clean Cu(111) surface, reaction HfCp(NMe2)3 → Hf(C5H5)(NMe2)2* + NMe2* (HfCp(NMe2)3 = (cyclopentadienyl)tris(dimethylamido)hafnium) at a full inhibitor layer of 3-hexyne (bound by hexyne → C6H9* + ½ H2; 2.7 per nm²), less one molecule per cell,, supercell area of 1.48 nm² by r²SCAN+rVV10 (remark: an unconfirmed saddle; the inhibitors move aside, over an unknown barrier) → reacting Hf-N distance at the transition state 3.17 Å, reacting Hf-Cu distance at the transition state 2.89 Å, reacting N-Cu distance at the transition state 1.95 Å